Simulation summary

At the rev-vdW-DF2//r²SCAN+rVV10 level, the reaction H* + H* → H2(g) (recombinative desorption) at two neighbouring atoms of a step's edge (Si-H and Si-H) on stepped Si(001)-2x1:H surface, SB steps, no rebonding at the edge (4.73 nm² slab cell) (remark: r2SCAN+rVV10 missed its lab check on barriers; a spin crossing wasn't calculated) shows an energy barrier of 2.21 eV and an overall energy barrier including desorption (largest rise from any state to a later one) of 2.25 eV.

At the HSE06-D3(BJ)//r²SCAN+rVV10 level, the etch step (*O)SiF3 + MeOH(g) → *OH + SiF3(OCH3)(g) (MeOH breaking the last Si-O back bond; once the site has reacted with 1 HF) on OH-terminated α-quartz SiO2(0001) (geminal silanols, 9.7 OH/nm²) (periodic slab with a lateral area of 1.44 nm²) (remark: r2SCAN+rVV10 missed its lab check on barriers) shows an activation barrier relative to the adsorbed reactants of 1.24 eV, an ETS (relative to separated reactants) of 0.68 eV, a reverse activation barrier with respect to the adsorbed final state of 0.70 eV and an overall energy barrier (largest increase from any state to a subsequent one, including desorption) of 1.24 eV.